DFT results

formula; symmetry; case; measured; theory; remark; result
TiNb2TaC4; P2/m; uniaxial strain ε = +3% along [100]; -; MACE-MPA-0 (machine-learned potential); -; "energy relative to the unstrained cell 14.00 meV/atom; uniaxial stress, positive in tension 13.42 GPa"
h-ZrRuP; P-62m; -; a = 6.459, c = 3.778 Å (Fe2P type, 298 K); PBEsol; -; "density 8.291 g/cm³; mean distance to the nearest neighbour 2.527 Å; lattice constant a 6.410 Å; lattice constant c 3.770 Å; mean distance from the Zr site to its 15 nearest neighbours 2.968 Å"
Na3SbO4; P-43n; -2% (111) biaxial strain; -; PBEsol; -; electron effective mass 0.40 electron masses
BiCl3; -; atomically thin sheet, same cell size and shape as YCl3; -; SevenNet-0+D3(BJ) (machine-learned potential); without LO-TO splitting; highest zone-center phonon 253 cm⁻¹
CaSrTi2O6; Amm2; -1% biaxial strain in the (001) plane; -; PBE; -; electron effective mass 0.64 electron masses
Hf2ZrSiO8; Pmm2; -; -; PBE; -; hole mass (harmonic mean over directions) 1.461 m_e
In2TeSe; -; atomically thin sheet; -; PBEsol; doubtful; electron affinity 4.15 eV
HfCoSi; F-43m; -; -; WC; -; magnetic moment 0.25 μB per atom